{"formula": "amorphous In-Ga-Zn oxide (In:Ga:Zn = 4:1:1)", "case": "12 Ga atoms, defect-free, quenched sample 6", "xc": "r2SCAN", "remark": "not checked against measurements; a learned potential made the glass", "mean initial-state Ga 1s binding-energy shift (of the 9 bonded to 4 O, relative to the mean of all) [eV]": 0.01, "mean initial-state Ga 1s binding-energy shift (of the 3 bonded to 5 O, relative to the mean of all) [eV]": -0.02}